crystal; symmetry; case; theory; remark; result
clean (0001) face of Al2O3 in the alpha phase; -; F atom (bonded to B, and to Al of the surface) of intact adsorbed BF3, 0.73 nm⁻² coverage; r2SCAN ΔSCF on r2SCAN+rVV10 geometries; "not checked against measurements; partly dissociated, with a bond stretched by over 18%"; "F 1s CLS vs. B-bonded F in gas-phase BF3 -2.83 eV; F 1s CLS in the initial-state approximation, relative to F bonded to B in isolated BF3 molecules -0.93 eV; final-state term of ΔBE(F 1s) vs. gas-phase BF3 (reference F bonded to B) -1.90 eV"
clean (111) surface of rhodium; -; "F atom (bonded to Ta; one of 3 alike) of intact adsorbed TaF5, 1.01 nm⁻² coverage"; PBEsol ΔSCF on r2SCAN+rVV10 geometries; not checked against measurements; F 1s BE shift (adsorbate-free surface's work function added, ref. Ta-bound F in TaF5 gas, 1.88 Å from its non-H neighbor) -2.94 eV
O-precovered Ru(0001) (0.25 ML, hcp sites, 2×2); -; "F atom (bonded to Mo; one of 3 alike) of intact adsorbed MoF6, 0.99 nm⁻² coverage"; RPBE ΔSCF on r2SCAN+rVV10 geometries; "not checked against measurements; partly dissociated, with a bond stretched by over 18%"; ΔBE(F 1s) vs. F bonded to Mo in MoF6(g) (adsorbate-free surface work function Φ added) -4.59 eV
monoclinic HfO2; -; interstitial F atom next to S substituting for O, charge -1, on the O site with 3 Hf at 2.04 to 2.14 Å, atom: F with 3 Hf at 2.14 to 2.55 Å, 5 O at 2.26 to 2.58 Å and 1 S at 2.61 Å, part of the defect; r2SCAN ΔSCF; such values missed their lab check, which had only other elements; "F 1s XPS chemical shift vs. F on the O site (q = +1) -2.24 eV; initial-state term of ΔE_B(F 1s) (reference: F on the O site, defect charge +1) -1.99 eV; final-state contribution to the F 1s core-level shift relative to F on the O site in charge state +1 -0.25 eV"
a-SiO2 with OH coverage of 4.1 nm⁻²; -; "F atom (bonded to Si of the surface; accepting an H bond from O) of reacted XeF2 (split into FXe (on O) and F (on Si)), 0.69 nm⁻² coverage"; r2SCAN ΔSCF on r2SCAN+rVV10 geometries; "not checked against measurements; one small patch, and a learned potential made the glass; the surface is metastable, as it has a lower form; other products may be lower"; "F 1s CLS vs. Xe-bonded F in gas-phase XeF2 1.72 eV; F 1s CLS in the initial-state approximation, relative to F bonded to Xe in isolated XeF2 molecules 1.38 eV; final-state term of ΔBE(F 1s) vs. gas-phase XeF2 (reference F bonded to Xe) 0.34 eV"
0.5 ML O(3-fold hollow)/Mo(110)-(2×1); -; "F atom (bonded to Hf; one of 2 alike) of intact adsorbed HfF4, 0.89 nm⁻² coverage"; RPBE ΔSCF on r2SCAN+rVV10 geometries; not checked against measurements; ΔBE(F 1s) vs. F bonded to Hf in HfF4(g) (adsorbate-free surface work function Φ added) -2.62 eV
pristine AlN(10-10); -; "F atom (bonded to Al of the surface; F-surface Al 1.69 Å; one of 2 alike) of reacted SF6 (split into F3S (on N) and 3 × F (on Al)), 1.08 nm⁻² coverage"; PBEsol ΔSCF on r2SCAN+rVV10 geometries; "not checked against measurements; other products may be lower"; F 1s CLS vs. S-bonded F in gas-phase SF6 -5.03 eV
wurtzite GaN; P6_3mc; interstitial F atom next to Si substituting for Ga, charge 0, atom: F with 1 Si at 1.79 Å, 2 Ga at 2.02 Å and 5 N at 2.21 to 2.34 Å, part of the defect; r2SCAN ΔSCF; such values missed their lab check, which had only other elements; "F 1s XPS chemical shift vs. F on the N site (q = +2) -2.25 eV; initial-state term of ΔE_B(F 1s) (reference: F on the N site, defect charge +2) -2.97 eV; final-state contribution to the F 1s core-level shift relative to F on the N site in charge state +2 0.72 eV"
bare, unpassivated NiSi(010) (space group No. 62, Pnma setting, b shortest); -; "F atom (in C2F3O; bonded to C; one of 3 alike) of reacted CF3COOH (split into OH (on Si) and C2F3O (on Ni and Si)), 0.89 nm⁻² coverage"; RPBE ΔSCF on r2SCAN+rVV10 geometries; "not checked against measurements; the thin slab distorts; the surface is metastable, as it has a lower form; other products may be lower"; ΔBE(F 1s) vs. F bonded to C in CF3COOH(g) (adsorbate-free surface work function Φ added) -3.12 eV
InGaZnO4 (amorphous, bare surface); -; "F atom (in CF; bonded to C) of reacted CF2 (split into CF (on Ga and O) and F (on Ga and Zn)), 0.86 nm⁻² coverage"; PBEsol ΔSCF on r2SCAN+rVV10 geometries; "not checked against measurements; one small patch, and a learned potential made the glass; other products may be lower; less sure, as electrons probably drifted into a level that the hole pulls down"; F 1s CLS vs. C-bonded F in gas-phase CF2 -1.52 eV
bare Ir(111); -; "F atom (bonded to C; one of 6 alike) of intact adsorbed hexafluoroacetylacetone (enol), coverage 0.98 per nm²"; RPBE ΔSCF on r2SCAN+rVV10 geometries; not checked against measurements; core-level F 1s binding-energy shift (relative to F bonded to C in gaseous Hhfac, 1.35 Å from its heavy neighbour, after adding the adsorbate-free surface's work function) -1.96 eV
clean (110) surface of tungsten; -; "F atom (bonded to 2 W of the surface; one of 2 alike) of reacted hexafluorobutadiene (split into 3 × F (on W) and C4F3 (on W)), 0.88 nm⁻² coverage"; PBEsol ΔSCF on r2SCAN+rVV10 geometries; "not checked against measurements; other products may be lower"; F 1s BE shift (adsorbate-free surface's work function added, ref. C-bound F in C4F6 gas, 1.31 Å from its non-H neighbor) -5.54 eV
hydrogen-passivated Si(100)-2×1 surface with a single H on every dimer atom; -; "F atom (in C5H6F3O2; bonded to C; one of 3 alike) of reacted trifluoroacetylacetone (enol) (turned into C5H6F3O2 (with H from the slab, on Si)), 0.85 nm⁻² coverage"; r2SCAN ΔSCF on r2SCAN+rVV10 geometries; "not checked against measurements; other products may be lower"; "core-level F 1s binding-energy shift (relative to F bonded to C in gaseous Htfac) -1.67 eV; initial-state part of the F 1s shift (relative to F bonded to C in gaseous Htfac) -0.11 eV; final-state (screening) part of the F 1s shift (relative to F bonded to C in gaseous Htfac) -1.56 eV"
cubic MgO; Fm-3m; O monovacancy next to F substituting for O, charge +1, atom: F with 6 Mg at 2.16 to 2.25 Å, part of the defect; r2SCAN ΔSCF; such values missed their lab check, which had only other elements; "F 1s XPS chemical shift vs. F on the O site (q = +1) -0.24 eV; initial-state term of ΔE_B(F 1s) (reference: F on the O site, defect charge +1) -0.07 eV; final-state contribution to the F 1s core-level shift relative to F on the O site in charge state +1 -0.17 eV"